formula	symmetry	case	method	remark	result	observed
InSb3O6	I-42m, tetragonal	(101) surface	r2SCAN+rVV10	perhaps lowered by a distortion	E_surf 0.7 J/m^2	-
zinc-blende BP	-	temperature: 300	Boltzmann equation in the hybrid HSE06	-	average lattice thermal conductivity at 300 K from the Boltzmann transport equation (HSE06) 555.09 W/m-K; phonon thermal conductivity κ_ph at 300 K in the direction of poorest heat conduction, calculated with HSE06 555.0 W/m-K; HSE06 Boltzmann-transport lattice thermal conductivity anisotropy (highest/lowest direction) at 300 K 1.00; HSE06 mean relative line width of the phonon modes at 300 K from the Peierls-Boltzmann equation 0.14 %; relative weight of the Wigner coherence term in κ_lat at 300 K (BTE with the HSE06 hybrid functional) 0.11 %	thermal conductivity 500 W/(m K) (cubic, 298 K)
Nb4MgLi2O8	R-3m, rhombohedral	-	evGW0	-	calculated band gap E_g 2.4 eV	-
PdCuO2	Pmmm, orthorhombic	-	r2SCAN+U, with independent particles	-	film extinction coefficient at 365 nm 0.57; thin-film refractive index (n) at λ = 365 nm 2.39	-
TlGa3O6	Cm	-	DFT-HSE06	-	calculated smallest valence-to-conduction band separation at the same k-point 2.67 eV; calculated SOC-corrected band gap 2.66 eV; volumetric mass density 7.17 g/cm^3; signed distance to the hull of all other phases (positive above) 56 meV per atom	-
VSe	P63/mmc, hexagonal	-	DFT-r2SCAN	-	noncollinear stabilization energy relative to the most stable collinear configuration 0.0 meV per magnetic atom; non-collinear energy gain ΔE at fixed cell and atomic positions 7.4 meV per magnetic atom; noncoplanar energy gain ΔE vs. the lowest collinear or coplanar spin arrangement 0.0 meV per magnetic atom; E(trial's own order) − E(lowest order found, collinear or not) 0.0 meV per magnetic atom; net moment per magnetic atom from an unconstrained noncollinear calculation 0.00 μB; magnetisation with non-collinear order allowed 0.00 T	-
Cr3Te5	Pm-3m, cubic	-	SCAN	-	calculated band gap E_g 0.0 eV	-
chalcopyrite In0.5Ga0.5P	I-42d, tetragonal	carriers: holes	full matrix elements in PBEsol, on HSE06's bands	-	μ_h from full matrix elements 230 cm2/V·s	-
AlCsSeS	Cc, monoclinic	(110) surface	DFT-r2SCAN	-	E_surf 0.1 J/m^2	-
alpha-V2O5	Pmmn, orthorhombic	-	DFT-r2SCAN	-	r2SCAN electronic dielectric constant 5.15	electronic permittivity 4
CrSbSiO6	P-31c	-	r2SCAN+U	-	volumetric mass density 5.81 g/cm^3	-
V7Nb2Ta2Ge	P-3m1, trigonal	-	DFT-r2SCAN	-	volumetric mass density 9.02 g/cm^3; signed distance to the hull of all other phases (positive above) 36 meV per atom; E_coh 5.63 eV atom⁻¹; DOS at the Fermi level 0.88 per eV per atom	-
Co2AlRh3S8	R-3m	double counting: following, bands: r2scan, kelvin: 600, wavelength: 633	r2SCAN+DMFT at 600 K with no U on the anions	-	DMFT solar absorptance of an insulating film 200 nm thick 83 %	-
MnB	I41/amd	-	DFT-r2SCAN	-	rigidity modulus 199 GPa; elastic modulus 472 GPa	-
Sr2CoSbO6	P-1	-	r2SCAN+U	-	CB to CB+1 separation ΔE at the CBM k-point 0.07 eV; smallest energy separation to the next band among states near the valence band maximum 0.00 eV; hole effective mass in the lightest direction 1.05 m0; highest hole effective mass in any crystal direction 5.28 m0; depth of the highest opposite-spin valence state below the valence band maximum 0.00 eV; vertical energy spacing from the valence band edge to the next band below 0.12 eV	-
Ir2Si3	P63/mmc	(10-11) surface	DFT-r2SCAN	-	E_surf 1.6 J/m^2	-
CaYCu2O4	I4/mmm	-	DFT-r2SCAN	-	net magnetic moment μ 0.0 μ_B/atom	-
ordered GaSb0.8P0.2	I-4, tetragonal	temperature: 900, bands: hse06, carriers: electrons, doping: 19	strained cells' stresses (r2SCAN)	-	longitudinal elastic stiffness given to AMSET 110 GPa	-
Ni2RbP2	Cmcm, orthorhombic	-	DFT-r2SCAN	-	atomic volume 20 A^3/atom	-
TcPaGe	P4/nmm, tetragonal	-	DFT-r2SCAN	-	formation enthalpy -0.5 eV atom⁻¹	-
FeMnVSi	F-43m, cubic	-	DFT-r2SCAN	-	compression modulus 279 GPa	-
Sn2Ag3Si3P6	I-43m, cubic	temperature: 300	Boltzmann equation in r2SCAN+rVV10	-	mean relative phonon linewidth at 300 K (dispersion-corrected r2SCAN) 1.9 %	-
TlNbO2Br2	Amm2	-	r2SCAN+rVV10	-	formation enthalpy -1.8 eV atom⁻¹	-
La2AuGe3	Imm2	-	DFT-r2SCAN	-	formation enthalpy -0.9 eV atom⁻¹	-